Within LDA, perovskite SrTiO3 ((110) film clamped to the lattice of SrRuO3, space group Cc, pseudocubic axes a ≤ b) (remark: not checked against measurements; functionals disagree on how polar it is; the cell is polar, so this may be a frozen ferroelectric's response; omits the quantum motion that keeps real SrTiO3 non-polar) is found to have a polarization P from ionic displacements and formal charges of 2.9 μC/cm2.